First-principles data

Task: estimate the r²SCAN on r²SCAN+rVV10 geometries result for one Kr atom in glassy Y2Si2O7 (most favorable site in one cell, center to nearest glass atom 2 Å before insertion, shortest contact after insertion 2.89 Å for Kr–O) (remark: not checked against measurements; a learned potential made the glass; bonds of the glass change).
Answer: incorporation energy relative to the isolated gas species (negative if bound) 1.46 eV

Q: What does HSE06 on r²SCAN geometries give for an O atom (bonded to 2 In and 1 Ga; 2.36 Å from the defect) at an O vacancy with one H 2.7 Å away (charge -1; as H on metal; the missing O was bonded to 1 In and 2 Ga; the metals nearest to the vacant site are Ga at 0.8 Å, In at 2.3 Å, Ga at 2.8 Å, Ga at 3.2 Å and Ga at 3.5 Å) in amorphous In-Ga oxide (In:Ga = 1:2) (remark: such values missed their lab check; a learned potential made the glass; metals trap two of the electrons, and in HSE06 such forms are almost never as stable as charge +1)?
A: The oxygen-17 quadrupolar coupling C_Q is 3.97 MHz.

Q: What does ωB97M-V//ωB97X-D3(BJ) give for the gas-phase ion-pair formation e⁻ + GeCl2(NMe2)2 → GeCl2(NMe2)⁻ + NMe2⁺ (rearranged) + e⁻ (remark: not checked against measurements)?
A: The 0 K thermochemical threshold energy is 5.66 eV.

Task: estimate the RPBE//r²SCAN+rVV10 result for the ligand transfer F* + TiCl4 → Cl* + TiFCl3, which hands Cl to a top Hf atom (originally bonded to 6 F; already with 2 Cl in place of as many F) on (100) HfF4 surface (surface unit cell of 1.52 nm²) (remark: not checked against measurements).
Answer: adsorption energy of the reactant in the initial state, negative when bound 1.08 eV

Task: estimate the r²SCAN+rVV10 result for a Hf atom (bonded to 4 F, and to 2 O of the surface) of intact adsorbed HfF4 on a-SiO2 with 2.1 OSiMe3/nm² and 2.1 OH/nm² (areal coverage of 0.69 per square nanometer) (remark: one small patch, and a learned potential made the glass; the surface is metastable, as it has a lower form).
Answer: smallest bond length d(Hf–F) 1.90 angstrom, distance from Hf to its farthest bonded F neighbor 1.97 angstrom, shortest adsorbate–surface Hf–O distance 2.32 angstrom, largest Hf(adsorbate)–O(surface) bond distance 2.38 angstrom and perpendicular height above the outermost heavy atom of the adsorbate-free substrate -1.8 angstrom

Task: estimate the rev-vdW-DF2 result for the reaction of PtF6 gas with 3 N2H4 gas to form solid platinum, 3 NHNH(g) and 6 HF(g) (remark: this method missed its lab check, putting depositions too far uphill).
Answer: ZPE-uncorrected reaction energy (electronic energies only) -4.53 eV, reaction free energy at 200 °C with each gas at 1 bar -8.35 eV, reaction free energy at 300 °C with each gas at 1 bar -9.05 eV and reaction free energy at 400 °C with each gas at 1 bar -9.75 eV

Q: What does PBE0-D3(BJ) on r²SCAN+rVV10 geometries give for one N2 molecule in glassy GeSe (most favorable site in one cell, center to nearest glass atom 3.34 Å before insertion, shortest contact after insertion 3.35 Å for N–Ge) (remark: not checked against measurements; a learned potential made the glass)?
A: The incorporation energy relative to the isolated gas species (negative if bound) is -0.24 eV.

Task: estimate the ωB97X-D3(BJ) result for the ligand redistribution NbF5(g) + BBr3(g) → NbBrF4(g) + BBr2F(g).
Answer: ΔS_r(T = 298 K, P = 1 bar) 17.0 J/(mol K) and vibrational zero-point term in Δ_rH 1.9 kJ/mol

Q: What does DFT (PBEsol) give for Pd at the Σ7 (321)[-111] symmetric tilt grain boundary in fcc Cu (one solute atom per 0.96 nm²) (remark: only its sign in r2SCAN was checked against measurements)?
A: The Rice-Wang strengthening energy per solute atom (positive = strengthening, negative = embrittling), solute left at its as-cleaved site is 0.22 eV.

Q: What does ωB97M-V/C-PCM//B3LYP-D4 give for the aqueous-phase attack of the OH⁻ ion that cleaves the Si–N bond of Si(NH2)3-NH2 (a cluster representing silicon nitride) (microsolvated with 1 extra H2O, 1 mol·L⁻¹ etchant, associative (via adduct)) (remark: this method missed its lab check; with so few waters the barrier may be far off; ωB97M-V's Si-N barriers are far below those from measured etch rates)?
A: The Gibbs energy of activation at 25 °C taken as the largest increase from the reactants or any preceding minimum is 49.9 kJ/mol and the lg(k/s⁻¹) per bond from Eyring theory at 25 °C and c(etchant) = 1 mol/L is 4.1.

Task: estimate the harmonic transition-state theory on RPBE//rev-vdW-DF2 result for the elementary step MoCl4* + SiI3* → MoCl3* + SiClI3* on Si-terminated Mo5Si3(110) (remark: close to its periodic image, so may depend on the cell's size; the barrier may be far too high, as the path may not begin at the reactant's lowest pose; the path may not begin at the reactant's pose; only an estimate, as no saddle converged; further bonds break past the saddle).
Answer: 300 °C reverse rate constant per site at unit coverages, log10(k/s⁻¹) -12.2

Q: What does r²SCAN on HSE06 geometries give for cadmium replacing gallium (CdGa) in beta-gallium sesquioxide (C2/m) (0 charge state, spin-1/2, at the Ga site with 6 O neighbors at an average distance of 2.00 Å, near-C1 symmetry)?
A: The net unpaired spin on all cadmium atoms combined is 0.11 electrons, the net unpaired spin on all gallium atoms combined is -0.02 electrons and the net unpaired spin on all oxygen atoms combined is 0.91 electrons.